(001)-stacked superlattice of MgO and BeO, both in the sodium chloride structure, 5:1 cation layers per repeat, no external stress; HSE06 on r2SCAN+rVV10 geometries (remark: not checked against measurements); ΔE vs. 0.833 rocksalt MgO + 0.167 wurtzite BeO 197.7 meV per formula unit